Calculated properties

At the MACE-MPA-0 (machine-learned potential) level, In$_{2}$Sn$_{2}$O$_{7}$ in C2/m, No. 12 shows an E$_{form}$ of -1.65 eV atom⁻¹.